crystal & symmetry & system & theory & surface energy σ [J/m2] \\
\hline
hexagonal Ir$_2$GaSn$_2$ & P6$_3$/mmc & (0001) facet & DFT (r2SCAN) & 0.67 \\